DFT results

According to r2SCAN+rVV10, the reaction [C4H4S]* + Ru(tmm)(CO)3 → [C4H4S]Ru(tmm)(CO)2* + CO (Ru(tmm)(CO)3 = tricarbonyl(trimethylenemethane)ruthenium) at a full inhibitor layer of thiophene (bound by thiophene → C4H4S*; 2.5 per nm²), less one molecule per cell, on clean Ru(0001) surface (supercell area of 1.57 nm²) (remark: not checked against measurements; the top may be a constrained point on the way into the layer) has an apparent barrier (transition state vs. separated reactants) of -0.52 eV.

According to rev-vdW-DF2//r2SCAN+rVV10, the reaction N-[C6H12BO2]* + MoCl5 → N-MoCl4* + [C6H12BO2]Cl at a full inhibitor layer of pinacolborane (bound by HBpin + H* → BC6H12O2* + H2; 1.7 per nm²) on a-Si3N4 slab terminated by NH2 (4.3 nm⁻²) and NH (4.3 nm⁻²) (supercell area of 1.16 nm²) (remark: not checked against measurements; its edge-sharing tetrahedra may be unusually reactive; one patch of a glass that a learned potential made; the slab has a lower form) has an apparent barrier (transition state vs. separated reactants) of 1.41 eV, an activation barrier relative to the adsorbed state of 2.18 eV, a reaction energy to the adsorbed products, relative to the separated reactants of -0.15 eV and a ΔE, separated reactants → separated products of 0.05 eV.

According to rev-vdW-DF2//r2SCAN+rVV10, the reaction [C2H3O2]* + Ru(tmm)(CO)3 → [C2H3O2]Ru(tmm)(CO)2* + CO (Ru(tmm)(CO)3 = tricarbonyl(trimethylenemethane)ruthenium) at a full inhibitor layer of acetic acid (bound by AcOH + OH* → C2H3O2* + H2O; 3.4 per nm²) on amorphous SiO2 surface with an OH density of 4.1 nm⁻² (supercell area of 1.45 nm²) (remark: not checked against measurements; an unconfirmed saddle; one patch of a glass that a learned potential made; the slab has a lower form) has an apparent barrier (transition state vs. separated reactants) of 1.30 eV and an activation barrier relative to the adsorbed state of 1.84 eV.

According to r2SCAN+rVV10, the reaction [C5H7O2]* + MoF6 → F* + [C5H7O2]MoF5* at a full inhibitor layer of acetylacetone (enol) (bound by Hacac → C5H7O2* + ½ H2; 3.4 per nm²) on clean TiN(100) (supercell area of 1.78 nm²) (remark: not checked against measurements; from a constrained structure, not a true saddle; its electronic state is in doubt) has an apparent barrier (transition state vs. separated reactants) of 0.64 eV.

According to ωB97M-V//r2SCAN+rVV10, the reaction Ru(tmm)(CO)3 → Ru(tmm)(CO)2* + CO (Ru(tmm)(CO)3 = tricarbonyl(trimethylenemethane)ruthenium) at a full inhibitor layer of trimethoxy(propyl)silane (bound by Si(nPr)(OMe)3 + H* → SiC5H13O2* + CH4O; 2.3 per nm²) on hydroxylated monoclinic ZrO2(-111), with 4.5 bridging OH per nm² (1.33 nm² cell) (remark: not checked against measurements; from a constrained structure, not a true saddle) has an apparent barrier (transition state vs. separated reactants) of 4.97 eV, an activation barrier relative to the adsorbed state of 5.52 eV and a TS energy on the inhibited surface relative to that on the uninhibited surface, each at its best site of 4.28 eV.

According to rev-vdW-DF2//r2SCAN+rVV10, the reaction O-H* + Ir(acac)3 → O-Ir(acac)2* + Hacac (first ligand exchange) on hydroxylated monoclinic HfO2(-111), with 2.3 terminal OH and 2.3 bridging OH per nm² (1.31 nm² cell) (remark: r2SCAN+rVV10 missed its lab check on barriers; a structure isn't fully relaxed; crowded by its periodic images) has an apparent activation energy (TS relative to the separated reactants) of 0.69 eV.

At the r2SCAN+rVV10 level, the reaction Mo(CO)6 → Mo(CO)5* + CO* at a full inhibitor layer of pyrrole (bound by pyrrole → C4H4N* + ½ H2; 4.7 per nm²) on clean W(110) surface (supercell area of 1.48 nm²) (remark: not checked against measurements; an unconfirmed saddle; the inhibitors move aside, over an unknown barrier) shows an apparent barrier (transition state vs. separated reactants) of 1.04 eV, an activation barrier relative to the adsorbed state of 1.72 eV and a TS energy on the inhibited surface relative to that on the uninhibited surface, each at its best site of 6.64 eV.

According to r2SCAN+rVV10, the reaction Hf(NMe2)4 → C8H23HfN4* + H* (by C-H scission; Hf(NMe2)4 = tetrakis(dimethylamido)hafnium) at a full inhibitor layer of ethanethiol (bound by EtSH → C2H5S* + ½ H2; 6.1 per nm²), less one molecule per cell, on bare Cu(111) (1.48 nm² cell) (remark: not checked against measurements; an unconfirmed saddle) has an apparent barrier (transition state vs. separated reactants) of 0.54 eV and an activation barrier relative to the adsorbed state of 1.32 eV.

At the PBE0-D3(BJ) on r2SCAN+rVV10 geometries level, the reaction Si-H + HF → Si-F + H2 of one molecule with one Si-H bond in H12Si108 model of a-Si:H with 10% H (at one representative 1.5 Å bond, attacked Si with bond lengths Si–H 1.50 Å and Si–Si 2.35, 2.36 and 2.36 Å, leaving H bonded to 1 Si) (remark: barely checked against measurements; a learned potential made the glass; some cells of the glass have a lower form; probably about 0.2 eV too low, to judge by coupled cluster on molecules) shows an ETS (vs. free gas + empty glass) of 1.50 eV.

According to ωB97M-V//r2SCAN+rVV10, the reaction O-H* + MoO2Cl2 → O-MoO2Cl* + HCl at a full inhibitor layer of benzotriazole (bound by benzotriazole + OH* → C6H4N3* + H2O; 3.6 per nm²) on amorphous Al2O3 with 7.2 OH per nm² (1.11 nm² cell) (remark: not checked against measurements; one patch of a glass that a learned potential made; the slab has a lower form) has an apparent barrier (transition state vs. separated reactants) of 0.93 eV, an activation barrier relative to the adsorbed state of 1.48 eV, a reaction energy to the adsorbed products, relative to the separated reactants of 0.27 eV and a ΔE, separated reactants → separated products of 0.85 eV.

At the optB88-vdW//r2SCAN+rVV10 level, the reaction MoO2Cl2 → MoO2Cl* + Cl* at a full inhibitor layer of butylamine (bound by BuNH2 → C4H10N* + ½ H2; 5.9 per nm²) on clean Mo(110) surface (supercell area of 1.54 nm²) (remark: not checked against measurements; the inhibitors move aside, over an unknown barrier; the top may be a constrained point on the way into the layer) shows an apparent barrier (transition state vs. separated reactants) of 1.48 eV.